anticotunnite lithia, Pd atom occupying a Li lattice site ($\mathrm{Pd_{Li}}$) (3-fold site), 6.25% Pd-doped; AM05; net spin moment of the cell 1 μB; largest spin moment on one atom 0.591 μB
sodium triniobate (space group Pmmn), Hf atom occupying a Nb lattice site ($\mathrm{Hf_{Nb}}$) (4-fold site), 1 out of 12; r²SCAN+D3(BJ); net spin moment of the cell 1 μB; largest spin moment on one atom 0.394 μB
hexagonal gallium(II) telluride, Mn atom occupying a Te lattice site ($\mathrm{Mn_{Te}}$), 1 out of 16; r²SCAN+rVV10; net spin moment of the cell 3 μB; largest spin moment on one atom 4.005 μB
AlIn$_5$P$_5$Sb (space group P3m1), neutral missing Al atom ($\mathrm{v_{Al}}$), periodic cell with 48 atoms; LDA (remark: doubtful: the moment doesn't fit the electron count, so bands are partly filled on this k-mesh); net spin moment of the cell 1.444 μB; largest spin moment on one atom 0.555 μB
ilmenite CdSnO3 (space group R-3), C substituting for O, 1 in 24; r²SCAN+D3(BJ); net spin moment of the cell 2 μB; largest spin moment on one atom 1.075 μB
VMn$_2$PO$_7$ (space group Cm), neutral native vanadium interstitial, periodic cell with 33 atoms; mTASK; net spin moment of the cell 35 μB; largest spin moment on one atom 4.691 μB
Al$_4$In$_4$P$_3$As$_5$ (space group Cm), neutral missing In atom ($\mathrm{v_{In}}$) (site 4 of 4), periodic cell with 32 atoms; r²SCAN+D3(BJ) (remark: doubtful: the moment doesn't fit the electron count, so bands are partly filled on this k-mesh); net spin moment of the cell 2.082 μB; largest spin moment on one atom 0.450 μB
A-type yttria, Nb atom occupying an Y lattice site ($\mathrm{Nb_{Y}}$), 1 out of 18; r²SCAN; net spin moment of the cell 2 μB
Zr$_3$GeO$_8$ (space group I$\bar{4}$2m), Ga atom occupying a Zr lattice site ($\mathrm{Ga_{Zr}}$) (4-fold site), 1 out of 12; SCAN+rVV10; net spin moment of the cell 0.999 μB; largest spin moment on one atom 0.092 μB
Ba$_2$Se$_3$S (space group P1), P atom occupying a Se lattice site ($\mathrm{P_{Se}}$) (site 2 of 3), 1 out of 18; r²SCAN; net spin moment of the cell 1 μB; largest spin moment on one atom 0.297 μB
MoWSe$_3$Te (space group P$\bar{3}$m1), Bi atom occupying a Te lattice site ($\mathrm{Bi_{Te}}$), 1 out of 8; vdW-DF-cx (remark: doubtful: the moment doesn't fit the electron count, so bands are partly filled on this k-mesh); net spin moment of the cell 0.616 μB; largest spin moment on one atom 0.069 μB
SnCdK$_2$ (space group Cmcm), Bi atom occupying a Sn lattice site ($\mathrm{Bi_{Sn}}$), 1 out of 8; TM (remark: doubtful); net spin moment of the cell 0.250 μB; largest spin moment on one atom 0.009 μB
SbVO$_4$ (space group I4$_1$md), neutral missing vanadium atom ($\mathrm{Va_{V}}$), periodic cell with 24 atoms; r²SCAN+D3(BJ); net spin moment of the cell 3 μB; largest spin moment on one atom 0.895 μB
SnPb$_3$S$_4$ (space group R$\bar{3}$m), neutral native Sn interstitial ($\mathrm{Sn_{i}}$), periodic cell with 32 atoms; LDA; net spin moment of the cell 0.000 μB; largest spin moment on one atom 0.000 μB
MoW$_3$S$_5$Te$_3$ (space group Cm), neutral Mo-on-Te antisite ($\mathrm{Mo_{Te}}$) (site 3 of 3), periodic cell with 24 atoms; PBEsol; net spin moment of the cell 2 μB; largest spin moment on one atom 1.958 μB
Pd$_4$Ba$_2$SbS$_7$ (space group P1), large pair separation; PBEsol (remark: doubtful); net spin moment of the cell 0.333 μB; largest spin moment on one atom 0.077 μB
potassium plumbate (space group Cmc2$_1$), N atom occupying an O lattice site ($\mathrm{N_{O}}$) (next to 2 Pb), 1 out of 18; r²SCAN+rVV10; net spin moment of the cell 1 μB; largest spin moment on one atom 0.839 μB
Ca4Sn3GeN8 (space group R-3m), neutral Ca vacancy (site 1 of 2), 32-atom cell; MS-B86bl; net spin moment of the cell 1.968 μB; largest spin moment on one atom 0.126 μB
Ni$_4$SrO$_8$ (space group R$\bar{3}$m), Si atom occupying a Ni lattice site ($\mathrm{Si_{Ni}}$) (site 1 of 2), 1 out of 8; HSE06; net spin moment of the cell 4 μB; largest spin moment on one atom 1.665 μB
Ba2LaRuO6 (space group P-1), Sr substituting for Ba, 1 in 6; r²SCAN+D3(BJ)-ATM (remark: not the ground state); net spin moment of the cell 9 μB; largest spin moment on one atom 1.822 μB
Hf3ZrS7Se (space group Pm), V substituting for Hf (site 2 of 3), 1 in 6; LDA; net spin moment of the cell 1 μB; largest spin moment on one atom 1.133 μB
Al$_2$NP (space group Cm), Ge atom occupying a P lattice site ($\mathrm{Ge_{P}}$) (site 1 of 2), 1 out of 8; r²SCAN+rVV10 (remark: doubtful); net spin moment of the cell 0.333 μB; largest spin moment on one atom 0.069 μB
MnAgLi$_2$Cl$_6$ (space group P1), Se atom occupying a Cl lattice site ($\mathrm{Se_{Cl}}$) (site 5 of 6), 16.7% Se-doped; MGGAC (remark: doubtful: the run may have ended in a false, metastable or unconverged electronic or spin state); net spin moment of the cell 5 μB; largest spin moment on one atom 4.037 μB
AlNa$_3$As$_2$ (space group Ibam), Se atom occupying an As lattice site ($\mathrm{Se_{As}}$), 1 out of 16; PBEsol (remark: doubtful); net spin moment of the cell 0.249 μB; largest spin moment on one atom 0.015 μB